Simulation summary

Compound	Space group	Case	Method	Remark	Total magnetic moment per atom [μB/atom]
Fe4CoSi	-	(101) film, about 11 Å thick (on the ordered crystal's own axes), with Ni for the outermost Fe	DFT (PBEsol)	-	1.36
ordered Ba$_{0.5}$Sr$_{0.5}$Co$_{2}$O$_{3}$	C2/m	-	hybrid DFT (HSE06)	-	0.33
K2MnI5Cl	I4mm	-	N12	-	0.33
Pt$_{2}$NiCo$_{2}$	Amm2	-	DFT (PBEsol)	doubtful: it relaxed to a cell whose proportions differ from the given one's by over 8%	1.01
PdCoLaP$_{2}$	-	slab model of the (110) surface, thickness ≈ 8 Å, indexed as {100} in the underlying tetragonal cell, Fe substituted for the outermost Co	DFT (r2SCAN)	-	0.27
TiMnPtAl	F-43m	(110) surface, 8.5 Å film	TASK	doubtful	1.00
eta-trimanganese dinitride	-	(101) facet, slab thickness = 10.9 Å	DFT (PBEsol)	not the ground state; doubtful: the cells may be in different spin or electronic states, so their differences needn't come from the stated change	0.67
Bi$_{2}$InMgPd$_{8}$Mn$_{4}$	C2/m	-	DFT (r2SCAN)	-	1.14
FeTiP	P$\bar{6}$2m	(10$\bar{1}$0) facet, slab thickness = 15.3 Å	DFT (r2SCAN)	doubtful	0.38
LaVO3	Pnma	(100) surface, 8.2 Å film	EV93	not the ground state	0.40
MoTlOI4	C2	sheet, 2 layers	DFT (LDA)	not the ground state	0.13
Co$_{2}$CsS$_{2}$	I4/mmm	-	DFT (r2SCAN)	-	1.00
GaCrSe$_{3}$	Cmc2$_{1}$	-	DFT (PBEsol)	-	0.60
ordered La$_{2}$FeAl$_{0.5}$Ga$_{0.5}$C	I4/mmm	-	hybrid DFT (HSE06)	-	0.50
MgVCo2	P4/mmm	(110) surface, 6.1 Å film	DFT (PBEsol)	-	0.04
CoCu$_{2}$Ba$_{2}$O$_{2}$S$_{2}$	I4/mmm	-	DFT (PBEsol)	-	0.21